DFT results

We ran transition-state theory on optB88-vdW//r²SCAN+rVV10 on the reaction O-H* + MoCl5 → O-MoCl4* + HCl at a full inhibitor layer of (dimethylamino)trimethylsilane (bound by SiMe3(NMe2) + H* → SiC3H9* + C2H7N; 2.8 per nm²) on amorphous SiO2 surface with an OH density of 4.1 nm⁻² (at a gas pressure of 10 Pa, in a 1.45 nm² simulation cell) (remark: not checked against measurements; an unconfirmed saddle; one patch of a glass that a learned potential made; the slab has a lower form; with estimated vibrations) and found that its log10 of the surface reaction rate constant relative to the adsorbed state, k in s⁻¹, T = 400 °C is -4.9.
We ran transition-state theory on HSE06-D3(BJ)//r²SCAN+rVV10 on the reaction O-[C10H23Si]* + MoCl5 → O-MoCl4* + [C10H23Si]Cl at a full inhibitor layer of (dimethylamino)dimethyl(octyl)silane (bound by SiMe2(nOct)(NMe2) + H* → SiC10H23* + C2H7N; 2.7 per nm²), less one molecule per cell, on amorphous Al2O3 surface with an OH density of 7.2 nm⁻² (at a gas pressure of 10 Pa, in a 1.11 nm² simulation cell) (remark: not checked against measurements; an unconfirmed saddle; energies may be too low, as the slab itself rearranged; one patch of a glass that a learned potential made; the slab has a lower form; with estimated vibrations) and found that its log10 of the surface reaction rate constant relative to the adsorbed state, k in s⁻¹, T = 400 °C is 3.5.
We ran transition-state theory on optB88-vdW//r²SCAN+rVV10 on the reaction RuCpEt(CO)2 → Ru(C5H5)Et(CO)* + CO (RuCpEt(CO)2 = dicarbonyl(cyclopentadienyl)(ethyl)ruthenium) at a full inhibitor layer of acetylacetone (enol) (bound by Hacac + NH2* → C5H7O2* + NH3; 3.4 per nm²) on non-crystalline Si3N4 with 4.3 surface NH2 and 4.3 surface NH per square nanometer (at a gas pressure of 10 Pa, in a 1.16 nm² simulation cell) (remark: not checked against measurements; a structure isn't fully relaxed; from a constrained structure, not a true saddle; its edge-sharing tetrahedra may be unusually reactive; one patch of a glass that a learned potential made; the slab has a lower form; with estimated vibrations) and found that its log10 of the surface reaction rate constant relative to the adsorbed state, k in s⁻¹, T = 250 °C is -58.9.
We ran transition-state theory on ωB97M-V//r²SCAN+rVV10 on the reaction O-H* + MoO2Cl2 → O-MoOCl2(OH)* on amorphous HfO2 surface with an OH density of 6.7 nm⁻² (at a gas pressure of 10 Pa, in a 1.19 nm² simulation cell) (remark: r2SCAN+rVV10 missed its lab check on sticking probabilities; a higher saddle may lie on the way; one patch of a glass that a learned potential made; with estimated vibrations) and found that its log10 of the surface reaction rate constant relative to the adsorbed state, k in s⁻¹, T = 250 °C is 8.7.